Computed values

aqueous [In(C3H2O4)3]³⁻, octahedral, singlet, ligand bound by 6 carboxyl O; ligand, in any protonation state: malonate / B3LYP-D4/C-PCM with 12 explicit outer waters / In–O(ligand carboxyl) bond distance (mean): 2.173 Å / number of hydrogen bonds donated to outer-sphere water molecules: 0.00 / number of H-bonds accepted by the solute from the outer waters: 11